| crystal | space group | functional | bulk modulus [GPa] | experimental value |
|---|---|---|---|---|
| CuLu2PS2 | C2, #5 | DFT-r2SCAN | 76 | - |
| InGa3O3N2 | P63mc | DFT-r2SCAN | 192 | - |
| FO2Sb | Pnma, #62 | r2SCAN+rVV10 | 60 | - |
| vanadium monoxide | Pm-3m, #221 | DFT-PBE | 258 | - |
| Al3Gd | R-3m, #166 | DFT-r2SCAN | 73 | - |
| indium(III) nitride | F-43m, #216 | r2SCAN+rVV10 | 143 | InN (wurtzite, P63mc): bulk modulus 140 GPa (X-ray) |
| Sc3RuC4 | Immm | DFT-PBE | 181 | - |
| OsAl2 | I4/mmm | DFT-PBE | 190 | - |
| MgCd(BF4)F3 | P-3 | r2SCAN+rVV10 | 38 | - |
| NaBiTi2O6 | P4mm | r2SCAN+rVV10 | 86 | - |
| Gd2Mn2I | P63/mmc | r2SCAN+rVV10 | 47 | - |
| C2CoLa | Amm2, #38 | DFT-r2SCAN | 155 | - |